DFT results

| compound | space group | method | result |
|---|---|---|---|
| CoSbAs | P21/c | DFT (r2SCAN) | band-gap shift per unit pressure 6.1 meV/GPa; calculated derivative of the band gap with respect to ln V -0.75 eV; calculated logarithmic volume derivative of the minimum direct bandgap -0.03 eV; B 123 GPa |
| rhombohedral LaMn4Se8 | R-3m | r2SCAN+rVV10 | resistivity–mean free path product along the worst axis 53.5 ×10⁻¹⁶ Ω m²; transport spin polarization 100 % |
| triclinic C18H18N2O2 | P-1 | r2SCAN+rVV10 | calculated bandgap energy 3.11 eV |
| CaNiZn2 | Cmcm | DFT (r2SCAN) | hyperbolic spectral bandwidth Δ(ħω) 0.00 eV; interband ε2 averaged over 800–2500 nm 34 |
| triclinic Ba3Al3N5 | P-1 | DFT (r2SCAN) | elastic tensor component C11 180 GPa; elastic tensor component C12 60.4 GPa; elastic tensor component C13 54.9 GPa; elastic tensor component C22 174 GPa; elastic tensor component C23 81.5 GPa; elastic tensor component C33 170 GPa |
| tetragonal Pd12Au3Ga | P4/mmm | DFT (r2SCAN) | DOS(EF) 1.02 per eV per atom |
| orthorhombic LaZn2Ga5 | Immm | DFT (r2SCAN) | occupation n_5d per La atom 2.2; barycentre of the filled part of the La 5d band referenced to the Fermi energy -2.87 eV; occupation n_4f per La atom 0.2; barycentre of the filled part of the La 4f band referenced to the Fermi energy -1.48 eV; occupation n_3d per Zn atom 9.9; barycentre of the filled part of the Zn 3d band referenced to the Fermi energy -8.25 eV |
| hexagonal ErPdZn | P-62m | DFT (r2SCAN) | K0 101 GPa |
| tetragonal MnFe2F8 | I-42m | r2SCAN with spin–orbit coupling | magnetocrystalline anisotropy constant 0.16 MJ/m³; E_MCA 0.042 meV per magnetic atom |
| hexagonal Ag2V3PoS6 | P-62m | DFT (r2SCAN) | magnetic moment 0.00 μB per atom |
| monoclinic PtIn | C2/m | DFT (r2SCAN) | DOS at EF with SOC 0.33 per eV per atom |
| orthorhombic CaZnSn | Pnma | DFT (r2SCAN) | occupation n_3d per Zn atom 10; barycentre of the filled part of the Zn 3d band referenced to the Fermi energy -7.92 eV; occupation n_5s per Sn atom 1.7; barycentre of the filled part of the Sn 5s band referenced to the Fermi energy -7.87 eV; occupation n_5p per Sn atom 4.2; barycentre of the filled part of the Sn 5p band referenced to the Fermi energy -2.59 eV |
| PbCo2(HPO3)3 | Cm | r2SCAN+U | conduction-band density-of-states effective mass 13 m_0; effective DOS Nc (T = 300 K) 1.2e+21 per cm³; energy distance to the next-lowest conduction band with the same spin orientation 0.18 eV; hole effective mass 15 m_0; valence band DOS mass 11 m_0; hole effective density of states (Nv) at room temperature 8.9e+20 per cm³ |
| monoclinic K2PbUBr8 | P2/m | r2SCAN+U | μ0M 0.049 T |
| hexagonal HfZrPd4Al2 | P-6m2 | DFT (r2SCAN) | DOS at EF with SOC 0.63 per eV per atom |
| hexagonal K2Te2 | P-62m | r2SCAN+rVV10 | enthalpy of formation -0.99 eV per atom |